Simulation summary

the aqueous cleavage of the Si-Si bond of Si(OH)-Si at a corner of a ten-atom cage cut from silicon and capped with H, as on a (111) face (a cluster model of silicon) by HF with H3O⁺ (3 further explicit waters, etchant at 1 mol/L, its parts already together, associative path) was studied in ωB97M-V/SMD//B3LYP-D4 (remark: this method missed its lab check), where its E_elec(RC) rel. to isolated reactants equals -43.6 kJ mol⁻¹, its electronic energy of TS1 (Si–F bond formation and H transfer) relative to the separated reactants equals 12.6 kJ mol⁻¹, its electronic energy of the intermediate (IM, adduct) relative to the separated-reactant asymptote equals -0.7 kJ mol⁻¹, its ΔE_TS2 vs. isolated reactants, Si-Si scission + 3 H transfers equals 58.4 kJ mol⁻¹ and its electronic energy of the product complex relative to the isolated reactants equals -128.7 kJ mol⁻¹.

Within TASK on r2SCAN+rVV10 geometries, the short-circuited Rh/o-Hf0.5Zr0.5O2/Rh heterostructure (polar Pca2_1 phase, all layers (111)-oriented) (6 cation planes thick, ordered alloy, fcc Rh strained to fit the film, abrupt single-domain model, polarization counted from cubic fluorite, with 1/2 O added for each outermost cation at its top interface, polarized away from the top interface) (remark: not checked against measurements) is found to have an out-of-plane electric field in the film (negative when opposite to the polarization) of -3.4 MV/cm.

A nearest-neighbor Hf_Al–Hf_Al pair in alpha-aluminum(III) oxide (defect charge 0, spin quantum number 1, point symmetry close to -1 (Ci)) was studied in PBEsol on HSE06 geometries (remark: the ground state is unsure), where its sum of Al atomic spin populations equals 0.07 electrons, its sum of Hf atomic spin populations equals 1.33 electrons and its sum of O atomic spin populations equals 0.60 electrons.

defect complex of an oxygen vacancy and an added sulfur atom near the a-Al2O3/a-InGaZnO4 heterointerface (2.4 Å into the a-InGaZnO4 from interface 1) was studied in HSE06 (remark: one site in one model; shallow levels aren't counted; the passivant doesn't stay bonded at the defect; includes a wider rearrangement of the stack; a more oxidized form may be more stable; a charge that is stable in HSE06 wasn't tried in r2SCAN), where its stable charge state at the VBM of amorphous InGaZnO4 equals 6 e.

An Al atom (bonded to 4 O at 1.79 to 2.08 Å; 1.9 Å from the defect's centre; 2.9 Å into the amorphous Al2O3 from the electrode's outer plane) at an O vacancy (3.7 Å into the amorphous Al2O3 from the electrode's outer plane) in a stack of Mo(110)/a-Al2O3/Mo(110) (+6.2 O/nm²) was studied in LAK ΔSCF on r2SCAN geometries (remark: atoms' shifts narrowly missed their lab check; one small model of the interface; the stack has a lower, rebuilt form; a final state screened by an electron from the metal, up to 1 eV under the poorly screened one; the shift's zero is unsure by a few tenths of an eV; the frozen core made Al's shifts 12% off in test molecules), where its Al 2p XPS chemical shift from the mean binding energy 3–5.5 Å from the metal electrode in defect-free amorphous Al2O3 equals -0.28 eV.

N on C's site next to a vacancy of C in C (Fd-3m) (net spin 1 μB at charge 0 and 2 μB at charge -1) was studied in DD-r2SCAN (remark: may be a broken-symmetry spin state; such values missed their lab check), where its Franck–Condon energy EFC in final charge state 0, from the ground-state geometry of initial charge state -1 equals 0.12 eV, its Huang–Rhys factor S for relaxation in charge state 0 from the geometry of charge state -1 equals 1.4, its ħω_eff, charge state q = 0, along the 0/-1 configuration coordinate equals 86 meV, its Franck–Condon energy EFC in final charge state -1, from the ground-state geometry of initial charge state 0 equals 0.11 eV, its Huang–Rhys factor S for relaxation in charge state -1 from the geometry of charge state 0 equals 1.3 and its ħω_eff, charge state q = -1, along the 0/-1 configuration coordinate equals 83 meV.

Within optB88-vdW//rev-vdW-DF2, the reaction AlClF2* → AlF2* + Cl* on Al-terminated D023-ZrAl3(110) (remark: the same calculation in rev-vdW-DF2 missed its lab check) is found to have an Ea from the adsorbed reactant of 0.31 eV and a transition-state energy relative to the gas-phase reactant of -2.03 eV.

One impact of a neutral 25 eV Ar atom on Si(100)-(2×1) dimer rows capped with one Cl per dimer atom, 6.8 Cl per nm² swapped for F (vertical incidence, aimed 0.1 Å from the highest Si, line passing 0.59 Å from an F at z = +1.5 Å and 0.10 Å from an Si at z = 0 (z up from the top), slab 0 K) was studied in r2SCAN molecular dynamics (remark: one trajectory, not a mean), where its maximum depth d_max of Ar below the topmost host atom (negative above it) equals -0.94 Å, its closest approach d_min of the incident particle to any F atom equals 1.58 Å, its closest approach d_min of the incident particle to any Si atom equals 2.21 Å, its maximum recoil energy Er,max of Si slab atoms equals 7.07 eV and its maximum recoil energy Er,max of F slab atoms equals 14.49 eV.